With r2SCAN+rVV10, we obtain for amorphous In21.5Al8.5Zn6.5Sn4O59.5 (remark: a learned potential made the glass) a harmonic heat capacity (500 K) of 0.491 J/(g K) and a harmonic heat capacity (600 K) of 0.507 J/(g K).
Calculations on amorphous Zr56Ti33Si11 with r²SCAN (remark: a learned potential made the glass) yield a harmonic heat capacity (500 K) of 0.348 J/(g K) and a harmonic heat capacity (600 K) of 0.351 J/(g K).
Calculations on amorphous germanium-phosphorus-tellurium (18 at.% Ge, 7 at.% P and 75 at.% Te) with r2SCAN+rVV10 (remark: a learned potential made the glass) yield a harmonic heat capacity (100 K) of 0.177 J/(g K), a harmonic heat capacity (150 K) of 0.199 J/(g K), a harmonic heat capacity (200 K) of 0.209 J/(g K), a harmonic heat capacity (250 K) of 0.214 J/(g K), a harmonic heat capacity (300 K) of 0.217 J/(g K) and a harmonic heat capacity (400 K) of 0.220 J/(g K).
With r2SCAN+rVV10, we obtain for amorphous In31Zn5.2Ge4O59.8 (remark: a learned potential made the glass) a harmonic heat capacity (500 K) of 0.440 J/(g K) and a harmonic heat capacity (600 K) of 0.452 J/(g K).
Calculations on amorphous Hf66Si34 oxide with r2SCAN+rVV10 (remark: a learned potential made the glass) yield a harmonic heat capacity (500 K) of 0.401 J/(g K) and a harmonic heat capacity (600 K) of 0.419 J/(g K).
With r2SCAN+rVV10, we obtain for amorphous Al24Zn10.8P5.2O59.9 (remark: a learned potential made the glass) a harmonic heat capacity (500 K) of 0.841 J/(g K) and a harmonic heat capacity (600 K) of 0.884 J/(g K).
Calculations on amorphous Si69Al20Zr11 oxide with r2SCAN+rVV10 (remark: a learned potential made the glass) yield a harmonic heat capacity (100 K) of 0.249 J/(g K), a harmonic heat capacity (150 K) of 0.390 J/(g K), a harmonic heat capacity (200 K) of 0.508 J/(g K), a harmonic heat capacity (250 K) of 0.606 J/(g K), a harmonic heat capacity (300 K) of 0.686 J/(g K) and a harmonic heat capacity (400 K) of 0.807 J/(g K).
With r2SCAN+rVV10, we obtain for amorphous (Hf0.74Si0.26)O2 (remark: a learned potential made the glass) a harmonic heat capacity (500 K) of 0.377 J/(g K) and a harmonic heat capacity (600 K) of 0.393 J/(g K).
With r2SCAN+rVV10, we obtain for amorphous Pb26Al17Bi12Te45 oxide (remark: a learned potential made the glass) a harmonic heat capacity (500 K) of 0.352 J/(g K) and a harmonic heat capacity (600 K) of 0.362 J/(g K).
Calculations on amorphous carbon (3.464 g/cc) with r2SCAN+rVV10 (remark: a learned potential made the glass; the glass is under strong stress) yield a harmonic heat capacity (500 K) of 1.15 J/(g K) and a harmonic heat capacity (600 K) of 1.35 J/(g K).
Calculations on amorphous H50B20N18C12 at 1.810 g/cm³ with r2SCAN+rVV10 (remark: a learned potential made the glass; the glass is under strong stress) yield a harmonic heat capacity (100 K) of 0.302 J/(g K), a harmonic heat capacity (150 K) of 0.534 J/(g K), a harmonic heat capacity (200 K) of 0.763 J/(g K), a harmonic heat capacity (250 K) of 0.988 J/(g K), a harmonic heat capacity (300 K) of 1.21 J/(g K) and a harmonic heat capacity (400 K) of 1.61 J/(g K).
Calculations on amorphous Si31.9Zr3.5O51.6N12.9 with r2SCAN+rVV10 (remark: a learned potential made the glass) yield a harmonic heat capacity (100 K) of 0.225 J/(g K), a harmonic heat capacity (150 K) of 0.363 J/(g K), a harmonic heat capacity (200 K) of 0.482 J/(g K), a harmonic heat capacity (250 K) of 0.583 J/(g K), a harmonic heat capacity (300 K) of 0.667 J/(g K) and a harmonic heat capacity (400 K) of 0.795 J/(g K).
With r2SCAN+rVV10, we obtain for amorphous Zn36Mg27Sn22In15 oxide (remark: a learned potential made the glass) a harmonic heat capacity (500 K) of 0.549 J/(g K) and a harmonic heat capacity (600 K) of 0.565 J/(g K).
Calculations on amorphous Si28.9Ca14.9O23N33.1 with r2SCAN+rVV10 (remark: a learned potential made the glass) yield a harmonic heat capacity (100 K) of 0.240 J/(g K), a harmonic heat capacity (150 K) of 0.390 J/(g K), a harmonic heat capacity (200 K) of 0.515 J/(g K), a harmonic heat capacity (250 K) of 0.618 J/(g K), a harmonic heat capacity (300 K) of 0.703 J/(g K) and a harmonic heat capacity (400 K) of 0.826 J/(g K).
Calculations on amorphous germanium-selenium (8 at.% Ge and 92 at.% Se) with r2SCAN+rVV10 (remark: a learned potential made the glass) yield a harmonic heat capacity (500 K) of 0.312 J/(g K) and a harmonic heat capacity (600 K) of 0.314 J/(g K).
Calculations on amorphous zirconium-cobalt (55 at.% Zr and 45 at.% Co) with r²SCAN (remark: a learned potential made the glass) yield a harmonic heat capacity (500 K) of 0.319 J/(g K) and a harmonic heat capacity (600 K) of 0.321 J/(g K).
With r2SCAN+rVV10, we obtain for amorphous Si19.9Ca11.6B8.4O52.3N7.8 (remark: a learned potential made the glass) a harmonic heat capacity (500 K) of 0.963 J/(g K) and a harmonic heat capacity (600 K) of 1.02 J/(g K).
Calculations on amorphous germanium-arsenic-tellurium-selenium (24 at.% Ge, 31 at.% As, 8 at.% Te and 37 at.% Se) with r2SCAN+rVV10 (remark: a learned potential made the glass) yield a harmonic heat capacity (100 K) of 0.213 J/(g K), a harmonic heat capacity (150 K) of 0.256 J/(g K), a harmonic heat capacity (200 K) of 0.277 J/(g K), a harmonic heat capacity (250 K) of 0.289 J/(g K), a harmonic heat capacity (300 K) of 0.295 J/(g K) and a harmonic heat capacity (400 K) of 0.302 J/(g K).
With r2SCAN+rVV10, we obtain for amorphous Si30.9Ca7.3Mg4.7O23.4N33.7 (remark: a learned potential made the glass) a harmonic heat capacity (500 K) of 0.943 J/(g K) and a harmonic heat capacity (600 K) of 1.00 J/(g K).
With r2SCAN+rVV10, we obtain for amorphous indium-germanium-selenium (5 at.% In, 8 at.% Ge and 87 at.% Se) (remark: a learned potential made the glass) a harmonic heat capacity (500 K) of 0.305 J/(g K) and a harmonic heat capacity (600 K) of 0.307 J/(g K).
With r2SCAN+rVV10, we obtain for amorphous germanium-silicon-selenium-sulfur (16 at.% Ge, 24 at.% Si, 16 at.% Se and 44 at.% S) (remark: a learned potential made the glass) a harmonic heat capacity (100 K) of 0.275 J/(g K), a harmonic heat capacity (150 K) of 0.358 J/(g K), a harmonic heat capacity (200 K) of 0.414 J/(g K), a harmonic heat capacity (250 K) of 0.451 J/(g K), a harmonic heat capacity (300 K) of 0.476 J/(g K) and a harmonic heat capacity (400 K) of 0.506 J/(g K).
Calculations on amorphous Hf23.2Ta4Zr3.3La2.6O66.9 with r2SCAN+rVV10 (remark: a learned potential made the glass) yield a harmonic heat capacity (100 K) of 0.122 J/(g K), a harmonic heat capacity (150 K) of 0.181 J/(g K), a harmonic heat capacity (200 K) of 0.227 J/(g K), a harmonic heat capacity (250 K) of 0.262 J/(g K), a harmonic heat capacity (300 K) of 0.287 J/(g K) and a harmonic heat capacity (400 K) of 0.320 J/(g K).
With r2SCAN+rVV10, we obtain for amorphous Al29.4Ti8.8O61.8 (remark: a learned potential made the glass) a harmonic heat capacity (100 K) of 0.222 J/(g K), a harmonic heat capacity (150 K) of 0.391 J/(g K), a harmonic heat capacity (200 K) of 0.538 J/(g K), a harmonic heat capacity (250 K) of 0.657 J/(g K), a harmonic heat capacity (300 K) of 0.750 J/(g K) and a harmonic heat capacity (400 K) of 0.877 J/(g K).
Calculations on amorphous germanium-antimony-selenium (20 at.% Ge, 26 at.% Sb and 54 at.% Se) with r2SCAN+rVV10 (remark: a learned potential made the glass) yield a harmonic heat capacity (100 K) of 0.206 J/(g K), a harmonic heat capacity (150 K) of 0.241 J/(g K), a harmonic heat capacity (200 K) of 0.256 J/(g K), a harmonic heat capacity (250 K) of 0.264 J/(g K), a harmonic heat capacity (300 K) of 0.269 J/(g K) and a harmonic heat capacity (400 K) of 0.274 J/(g K).